a-InGaZnO$_4$ (low density, 4.75 g/cc), In atom (bonded to 6 O; 2.76 Å from the defect) at interstitial H (charge -1; as a hydroxyl; nearest metals Zn at 2.3 Å, Ga at 2.3 Å, In at 2.6 Å, In at 2.8 Å and In at 2.8 Å)
functional: HSE06 on r2SCAN geometries
remark: such values missed their lab check, which had only other elements; a learned potential made the glass; it may ionize in a larger cell; metals trap two of the electrons, and in HSE06 such forms are almost never as stable as charge +1; includes a lasting rearrangement of the glass
¹¹⁵In NQCC (C_Q): 260 MHz